DFT results

r²SCAN+rVV10 predicts that monoclinic RbMg4ScAs4 in P2/m (biaxial ε∥ = +3%, (001) plane) has an average electron effective mass of 0.51 m_e.